Simulation summary

DFT-r2SCAN run on La2RhGe3 in P6/mmm finished: energy of formation = -1.0 eV/atom
DFT-PBEsol run on Zr36TaGe17N18 in P-6m2 finished: density = 7.36 g/cm³, energy above competing phases = 130 meV/atom, states at Fermi level = 0.43 per eV per atom
r2SCAN+rVV10 run on (11-1) Zn3Al2Te6 surface in C2 finished: surface energy = 0.5 J/m2
DFT-r2SCAN run on Cu2GeSeS2 in Imm2 finished: bulk modulus = 76 GPa
DFT-r2SCAN run on CaCuBi in P63/mmc finished: energy of formation = -0.6 eV/atom
DFT-HSE06 run on BaSr4O5 in R-3m finished: theoretical least direct gap = 4.24 eV
r2SCAN+rVV10 run on (100) CsBa3Ga5Se10Cl2 surface in P1 finished: surface energy = 0.5 J/m2
the study of doping limits (r2SCAN+rVV10, against HSE06's band edges) run on Zn2TeS in Cm finished: n-type doping limit below the conduction-band bottom = 0.23 eV, p-type doping limit above the valence-band top = -0.62 eV, lower doping limit = -0.62 eV
DFT-r2SCAN run on Ru3Rh13 in Amm2 finished: elongation of the equilibrium shape = 1, flatness of the equilibrium shape = 1, mean surface energy of the equilibrium shape = 2.51 J/m², formation energy of a 5 nm particle = 0.288 eV per atom, sphericity of the equilibrium shape = 0.94
r2SCAN+rVV10 run on Au2Sn3 in P63/mmc finished: shear modulus = 17 GPa, Young's modulus = 48 GPa
DFT-r2SCAN run on ZrSnSe4 in Imm2 finished: electronic permittivity by r2SCAN = 9.74
DFT-r2SCAN run on ErTaC2 in R-3m finished: density = 12.03 g/cm³, energy above competing phases = -67 meV/atom, states at Fermi level = 0.14 per eV per atom
DFT-r2SCAN run on CuTi4V7O28 in P1 finished: energy of formation = -2.5 eV/atom
DFT-r2SCAN run on RhPt3Si8 in Pm-3m finished: energy of formation = -0.5 eV/atom
DFT-r2SCAN run on (151) MnPt5 surface in Cmmm finished: work function = 5.2 eV
DFT-r2SCAN run on Zr3N2 in R-3c finished: energy of formation = -1.6 eV/atom